First-principles data

compound	symmetry	system	theory	result
TaNbMoFe	F4̄3m	-	r²SCAN	V/N 15.5 Å3/atom
SrMgCuGa₂	Imm2	-	r²SCAN	hyperbolic bandwidth 0.00 eV; mean imaginary part of the interband dielectric function from 800 to 2500 nm 24
RaGa₂SiS₆	P1	-	r²SCAN	Ga 4s orbital occupancy per atom 1.0; centre of gravity of the occupied Ga 4s states with respect to the top of the valence band -7.25 eV; Ga 4p orbital occupancy per atom 1.7; Si 3p orbital occupancy per atom 2.2; S 3p orbital occupancy per atom 4.7; centre of gravity of the occupied S 3p states with respect to the top of the valence band -1.96 eV
La₄GePSe₂	P2/m	-	r2SCAN+rVV10	NN La–P separation 3.00 Å; NN La–Ge separation 3.02 Å; NN La–Se separation 3.11 Å
BaNiPtGe₂	I4̄m2	-	r²SCAN	NN Ni–Ge separation 2.43 Å; NN Pt–Ge separation 2.43 Å; NN Ba–Ge separation 3.51 Å
Rh₂NbSi	P4/mmm	-	r²SCAN	plasma frequency 5.09 eV; root-mean-square Fermi velocity 5.74 ×10⁵ m/s; ρλ 13.2 ×10⁻¹⁶ Ω m²; lowest free-carrier plasma energy 4.54 eV; ħω_p (max) 5.34 eV; ρ_0λ along the best axis 11.8 ×10⁻¹⁶ Ω m²
MnBAsO	Pmc2₁	-	r²SCAN	NN B–O separation 1.39 Å; NN B–As separation 2.23 Å; NN Mn–As separation 2.46 Å
VFe2Rh	P4/mmm	-	r²SCAN	closest Fe–Fe contact distance 2.62 Å; NN V–Rh separation 2.62 Å
Ba2LuCu3O6	P4/mmm	-	r2SCAN+U	Cu 3d orbital occupancy per atom 9.4; centre of gravity of the occupied Cu 3d states with respect to the top of the valence band -3.46 eV; O 2p orbital occupancy per atom 5.2; centre of gravity of the occupied O 2p states with respect to the top of the valence band -2.75 eV
PtCuZn	P3m1	-	r²SCAN	N(E_F) 0.24 per eV per atom
Na2CaUSe4	P2/m	-	r2SCAN+rVV10	maximum local spin magnetic moment μ_spin within a sphere 2.00 μ_B
CuZn₂AlS₄	I4̄2m	-	GW (G₀W₀@r2SCAN)	Z(VBM) 0.73; quasi-particle pole strength at the conduction band bottom 0.81
La₈CoIrAu₂	P2/m	-	r²SCAN	ρλ figure of merit along the worst transport axis 27.1 ×10⁻¹⁶ Ω m²
Mg8Pt2Ge	Immm	-	r²SCAN	imaginary part of the interband dielectric function at 0.5 eV 64; imaginary part of the interband dielectric function at 0.75 eV 38; imaginary part of the interband dielectric function at 1 eV 33; imaginary part of the interband dielectric function at 1.25 eV 29; imaginary part of the interband dielectric function at 1.5 eV 23; imaginary part of the interband dielectric function at 2 eV 16
Rb3K2InI6	C2/m	-	r2SCAN+rVV10	average atomic basin volume of rubidium from Bader analysis 30.4 Å3; average atomic basin volume of potassium from Bader analysis 23.1 Å3; average atomic basin volume of indium from Bader analysis 33.9 Å3; average atomic basin volume of iodine from Bader analysis 61.7 Å3
LaFeSn₃	I4mm	119Sn Mössbauer spectrum	r²SCAN	site-averaged isomer shift δ_IS (CaSnO₃ or SnO₂ reference) 2.14 mm/s